Simulation summary

formula; system; functional; remark; result
bare Si0.5Ge0.5(100) in the p(2×2) buckled-dimer reconstruction; O atom (bonded to O, and to Si of the surface) of intact adsorbed O3, coverage 0.82 × 10¹⁴ cm⁻²; HSE06 ΔSCF on r²SCAN+rVV10 geometries; "not checked against measurements; one random arrangement of the alloy; at best metastable, as a reacted form is lower; less sure, as electrons probably drifted into a level that the hole pulls down"; O 1s core-level shift (CLS) from O bonded to O in the free O3 molecule -5.59 eV
a-In–Ga–Zn–O with cation ratio In:Ga:Zn = 5:1:6; "hydroxyl's O at interstitial H (charge -1; with two electrons trapped on metals)"; LAK ΔSCF on r²SCAN geometries; "a learned potential made the glass; without the cell's charged background, about 0.2 eV higher per unit of positive charge; most sites may ionize in a larger cell; some sites aren't minima in HSE06; most sites include a lasting rearrangement of the glass; most sites are probably less stable than at charge +1"; O 1s core-level binding energy shift relative to the O average in the defect-free film, averaged over the 7 sites bonded to 1 In and 2 Zn 1.63 eV
SiO2 on (1-100)-oriented SiC (4H polytype); "O atom (bonded to 1 C at 1.56 Å and 2 Si at 1.71 to 1.76 Å; 1.8 Å from the defect's centre; 0.8 Å into the amorphous SiO2 from the interface) at a Si dangling bond (backed by three C) (charge +1; 0.6 Å into the 4H-SiC from the interface) in a stack"; HSE06 ΔSCF; "atoms' shifts narrowly missed their lab check; one small model of the interface"; oxygen 1s binding energy minus its average over the interior of the amorphous SiO2 lacking the defect 2.02 eV
amorphous InGaZnO4 of low density (4.75 g/cm³); hydroxyl's O at interstitial H (charge +1); LAK ΔSCF on r²SCAN geometries; "a learned potential made the glass; without the cell's charged background, about 0.2 eV higher per unit of positive charge; some sites aren't minima in HSE06; some sites include a lasting rearrangement of the glass"; mean O 1s core-level binding-energy shift over the 4 sites bonded to 1 In, 1 Ga and 1 Zn (relative to the O mean in the defect-free film) 1.97 eV